Simulation summary

At the DFT-PBEsol level, a neutral In-on-Sb antisite (site 3 of 5) in In2Al4PSb5 in P1 (24-atom cell, from the pure elements) (remark: doubtful) shows a formation energy E_f of 1.9 eV. At the DFT-r2SCAN level, a neutral vacancy on the Al sublattice (V(Al)) (site 2 of 2) in Ti2TaRu6Al3 in P-3m1, trigonal (36-atom host supercell) shows an average outward breathing displacement of the defect's nearest neighbours of -0.027 Å and a largest displacement of a host atom of 0.088 Å. At the DFT-HSE06 level, a MgGa(11-20) slab in P-6m2, hexagonal (7.9 Å thick layer) (remark: doubtful: it includes the strain energy of another functional's geometry) shows a surface energy of 0.7 J/m^2. At the MACE-MPA-0+D3(BJ) (machine-learned potential) level, a Ge substitutional on Cd (Ge(Cd)) in cadmium cyanamide (CdCN2) in R-3m, rhombohedral (1 out of 16) shows a substitutional energy of 0.3 eV. According to PET-OMAD-S (machine-learned potential), a neutral Pt vacancy (site 4 of 7) in Pt7PdGe2Si6 in Pm (32-atom cell, from the pure elements) has a formation energy E_f of 2.2 eV. According to DFT (LDA), the (10-11) surface plane of calcium titanate (CaTiO3) in R-3, rhombohedral (4.4 Å thick layer) (remark: doubtful: it includes the strain energy of another functional's geometry) has a surface energy of 1.2 J/m^2. According to DFT-r2SCAN, a neutral S interstitial in KVS2O8 in R-3 (36-atom cell) has a total magnetization of the cell of 6 μB and a maximum atom-resolved spin moment of 1.664 μB. According to HSE06@PBE, an atomically thin sheet of Ga4Se3S in Cm, monoclinic (2 monolayers) (remark: doubtful) has an ionisation energy of 6.1 eV. At the DFT-r2SCAN level, a Pt7Ag5(100) slab in P2/m, monoclinic (17.8 Å thick layer) shows a density of states within about 0.2 eV of the Fermi energy of 0.826 states/eV per atom. At the DFT-r2SCAN level, a MgZrPd2(110) slab in P4/mmm, tetragonal (9.1 Å thick layer) shows a work function Φ of 3.9 eV. At the DFT-r2SCAN level, an atomically thin sheet of Cu2MoCl6 in R3, rhombohedral (1 ML) (remark: doubtful: it includes the strain energy of another functional's geometry) shows a formation energy from the elements of -0.9 eV/atom. According to DFT-HSE06, SrHN in I4mm, tetragonal has a volume per atom of 14 Å^3/atom.